AgYSrSe$_3$ (space group Cmcm, no. 63), with the lattice vectors of SrLaAgSe$_3$ by hybrid DFT (HSE06) → calculated minimum direct energy gap 2.514 eV
CdLiPTe$_4$ (space group I$\bar{4}$, no. 82), uniaxial strain ∥ [110]: -0.8% by MGGAC → calculated minimum direct energy gap 1.855 eV
Be2Cd2SeTe3 (space group Fmm2) by GW (G0W0@HSE06) → calculated minimum direct energy gap 2.541 eV
Rb2ZnGeSe4 (space group I-42m), -2% biaxial strain in the (100) plane by hybrid DFT (HSE06) → calculated minimum direct energy gap 3.074 eV
SnPtS4 (space group P2/m) by MGGAC → calculated minimum direct energy gap 0.472 eV
InGeSbSe$_4$ (space group R3m, no. 160), +4.5% shear deformation between [11$\bar{2}$0] and [0001] by r2SCAN+rVV10 (remark: doubtful: the gap is so narrow that the bands may be crossed or inverted) → calculated minimum direct energy gap 0.177 eV
In4Al2PSb5 (space group P3m1), +3% biaxial strain in the (0001) plane by r2SCANh → calculated minimum direct energy gap 0.203 eV
ZnS (space group R3m), +3% biaxial strain in the (0001) plane by DD-r2SCANH → calculated minimum direct energy gap 3.554 eV; vs experimental value: unstrained ZnS (β, F-43m): band gap 3.54 eV (300 K)
ordered In$_{0.2}$Al$_{0.8}$P$_{0.2}$As$_{0.8}$ (space group R3m, no. 160), uniaxial strain ∥ [0001]: -1.5% by hybrid DFT (HSE06) → calculated minimum direct energy gap 1.948 eV
PbNa$_2$Cl$_4$ (space group Cmmm, no. 65) by DFT (r2SCAN) → calculated minimum direct energy gap 4.289 eV
ordered AlP$_{0.25}$Sb$_{0.75}$ (space group R3m, no. 160) by hybrid DFT (HSE06) → calculated minimum direct energy gap 0.957 eV
laurite (RuS$_2$), pressurized to 9 GPa by GLLB-SC → calculated minimum direct energy gap 2.178 eV; vs experimental value: RuS2 (Pa-3) at ambient pressure: smallest direct gap 1.85 eV